{"formula": "Ge2 P1 Sb3 Zn2", "sg": "C2", "xc": "rSCAN", "remark": "doubtful: it includes the strain energy of another functional's geometry", "energy relative to the composition-weighted average of ZnGeP2 and ZnGeSb2 in their I-42d forms [meV per atom]": 27.99}